Calculated properties

| Compound | Functional | Remark | Result | observed |
|---|---|---|---|---|
| Cmcm TiSi2(010) on Fd-3m LaNi2(100) | r2SCAN+rVV10 | - | work of separation W_sep 3.99 J/m^2; shortest film–substrate distance 2.21 Å; contact potential across the interface 1.81 eV | - |
| AlSb/Hg0.1875Zn0.8125Te on AlSb(110) | HSE06 with spin–orbit coupling | this method failed a lab check: barrier for electrons | band offset CBM(Hg₀.₁₈₇₅Zn₀.₈₁₂₅Te) − CBM(AlSb) -0.309 eV | - |
| fcc Cu(111) deposited on hexagonal CrSi₂(101̄0) | r2SCAN+rVV10 | - | shortest film–substrate distance 2.24 Å | - |
| NaCl-type ThN | r²SCAN | - | bulk elastic modulus 186 GPa | bulk modulus = 175 GPa (NaCl-type, synchrotron XRD) |
| Fd-3m Ge(110) on Pnma YScO3(001) | r2SCAN+rVV10 with HSE06 band edges | - | band offset VBM(Ge) − VBM(YScO₃) 3.38 eV; band offset CBM(Ge) − CBM(YScO₃) -2.25 eV | - |
| ZnₓCd₁₋ₓSe (x = 0.4375)/ZnₓMg₁₋ₓSe (x = 0.0625) interface, pseudomorphic on InP(001) | HSE06 with spin–orbit coupling | - | band offset CBM(Zn₀.₀₆₂₅Mg₀.₉₃₇₅Se) − CBM(Zn₀.₄₃₇₅Cd₀.₅₆₂₅Se) 0.934 eV; band offset VBM(Zn₀.₄₃₇₅Cd₀.₅₆₂₅Se) − VBM(Zn₀.₀₆₂₅Mg₀.₉₃₇₅Se) 0.780 eV; calculated band gap of Zn₀.₄₃₇₅Cd₀.₅₆₂₅Se 1.68 eV; calculated band gap of Zn₀.₀₆₂₅Mg₀.₉₃₇₅Se 3.40 eV | - |
| trigonal Li₂CeP₂(0001) deposited on cubic Ge(111) | r2SCAN+rVV10 | - | work of separation W_sep 1.34 J/m^2; shortest film–substrate distance 2.40 Å; interfacial dipole energy -1.46 eV | - |
| cubic SnF₃(100) deposited on half-Heusler HoNiSb(100) | r2SCAN+rVV10 | - | work of separation W_sep 1.05 J/m^2; shortest film–substrate distance 2.22 Å; interfacial dipole energy 0.948 eV | - |
| cubic GaSb(110) deposited on orthorhombic YF₃(010) | r2SCAN+rVV10 | - | work of separation W_sep 0.323 J/m^2; shortest film–substrate distance 2.42 Å; interfacial dipole energy 0.128 eV | - |
| Pm-3m ZrRh3(100) on Fm-3m BaO(100), fit 2 | r2SCAN+rVV10 | this method failed a lab check: work of separation | work of separation W_sep 1.09 J/m^2 | - |
| fcc Pd(111) deposited on orthorhombic Ta₃N₅(001) | r2SCAN+rVV10 | - | shortest film–substrate distance 2.05 Å; interfacial dipole energy 1.44 eV | - |
| rock salt-structured CaO(001)–Pb(111) interface | r2SCAN+rVV10 | this method failed a lab check: a work of adhesion's change between two substrates | work of separation W_sep 0.480 J/m^2; work of adhesion (capped at twice the metal surface energy) 0.477 J/m^2; Young's contact angle 88.6 degrees | - |
| trigonal ZrS₂(0001) on top of monoclinic GdNbO₄(221̄) | r2SCAN+rVV10 with HSE06 band edges | 4f levels left out | band offset VBM(ZrS₂) − VBM(GdNbO₄) 1.52 eV; band offset CBM(ZrS₂) − CBM(GdNbO₄) -2.00 eV | - |
| Im-3m Na(110) on P-31m Ta2N(10-10), fit 4 | r2SCAN+rVV10 | - | work of separation W_sep 1.45 J/m^2; shortest film–substrate distance 2.41 Å; contact potential across the interface -1.29 eV | - |
| monolayer CF stacked on monolayer SiH | HSE06 with r2SCAN's spin-orbit shift | - | calculated band gap of SiH 2.91 eV; calculated band gap of CF 4.91 eV | - |
| InₓGa₁₋ₓAs (x = 0.3125)/Al₀.₈₇₅Ga₀.₁₂₅As₀.₆₂₅Sb₀.₃₇₅ interface, pseudomorphic on GaAs(001) | HSE06 with spin–orbit coupling | - | band offset CBM(Al₀.₈₇₅Ga₀.₁₂₅As₀.₆₂₅Sb₀.₃₇₅) − CBM(In₀.₃₁₂₅Ga₀.₆₈₇₅As) 0.419 eV; band offset VBM(In₀.₃₁₂₅Ga₀.₆₈₇₅As) − VBM(Al₀.₈₇₅Ga₀.₁₂₅As₀.₆₂₅Sb₀.₃₇₅) -0.0896 eV; calculated band gap of In₀.₃₁₂₅Ga₀.₆₈₇₅As 0.878 eV; calculated band gap of Al₀.₈₇₅Ga₀.₁₂₅As₀.₆₂₅Sb₀.₃₇₅ 1.21 eV | - |